Simulation summary

reaction Ir(C2H4)(Cp)* → Ir(Cp)* + C2H4* on Ir(211) by optB88-vdW//rev-vdW-DF2 (remark: the same calculation in rev-vdW-DF2 missed its lab check) => activation energy from the adsorbed reactant 0.36 eV
the reaction cyclo[C(CH2CH3)(SiH2)CHCHCHCH]* → cyclo[C(CH2CH3)(SiH)CHCHCHCH]* + H* on Si-terminated IrSi(011) (axes b < a < c) by RPBE//rev-vdW-DF2 (remark: the saddle has no imaginary mode on a rigid slab) => activation energy from the adsorbed reactant 0.04 eV
the reaction RhCl(CO)2* → RhCl(CO)* + CO* on Rh(111) precovered with 4.0 NH per nm², 1.01 nm² cell by r²SCAN+rVV10//rev-vdW-DF2 (remark: the same calculation in rev-vdW-DF2 missed its lab check on clean surfaces' barriers; the barrier may be too high, as the path starts above the reactants' lowest state; the layer rearranges into a higher form than its reference, and a lower one may exist; the saddle is mainly another motion than the bond's breaking; the slab's lower magnetic state isn't used) => activation energy from the adsorbed reactant 0.41 eV, apparent activation energy relative to the gas-phase reactant -3.54 eV, transition-state destabilization relative to the clean surface, both energies referenced to the gas (positive = less stable) 0.28 eV
the reaction SiClCH3* → SiCH3* + Cl* on Mo(110) by rev-vdW-DF2 (remark: this method missed its lab check; the saddle is mainly another motion than the bond's breaking) => activation energy from the adsorbed reactant 0.00 eV